DFT results

LiAmW2O8 (space group No. 13) | DFT-HSE06 | calculated electronic band gap 2.92 eV
Mg2Ag3Ga2 (space group No. 71) | DFT-r2SCAN | calculated electronic band gap 0.00 eV
K2NaAgF4 (space group No. 10) | DFT-HSE06 | calculated electronic band gap 4.52 eV
Er(ClO4)3 (space group No. 176) | DFT-HSE06 (remark: 4f levels left out) | calculated electronic band gap 7.26 eV